Computed values

| compound | symmetry | theory | volume [Å³/atom] |
|---|---|---|---|
| MoZrHf$_{2}$C$_{4}$ | Pmmm | PET-OMat-S (machine-learned potential) | 12.0 |